[r2SCAN] Ni3Fe(100) (P4/nmm), film thickness 4.9 Å: net magnetic moment μ = 1.32 μ_B/atom